1. •Si≡C3 defect near the Al2O3/4H-SiC(0001) interface, 0.9 Å into the 4H-SiC from interface 1, the Si face, (0001), of 4H-SiC against Al2O3, total charge +1, reaction: among the atoms of Si-H + H in a bond of the channel, a step that breaks C-H, Si-H and Al-O and forms O-H: HSE06 (remark: one path at one site in one model; an end point may not be fully relaxed; the path dips below its end; not checked against measurements) energy of the final state relative to the neutral dangling bond alone, H2 in the gas and a hole at the valence edge of 4H-SiC -2.76 eV